DFT results

(101)-oriented alpha-cristobalite SiO$_{2}$ with 4.9 surface NH$_{2}$ sites per nm², band of the antisymmetric Si-N stretch of NH bonded to two Si (one mode per cell) at the reacting site after the step N-H* + SiMe3(NMe2) → N-SiMe3* + HNMe2, lateral cell size 1.6 nm²; rev-vdW-DF2 (remark: one of several forms of this termination; the product may have lower forms); average bond length for the stretching mode: 1.726 angstrom
H-terminated Si(100)-(2×1) (one H per dimer atom), band of the symmetric C-H stretch of CH3 bonded to C (one mode per cell) at the reacting site after the step Si-H* + Si(nPr)Cl3 → Si-Si(nPr)Cl2* + HCl, lateral cell size 1.2 nm²; r²SCAN+rVV10 (remark: the product may have lower forms); average bond length for the stretching mode: 1.094 angstrom; axial component of the bond's Cartesian interatomic force constant: 29.7 eV/Å²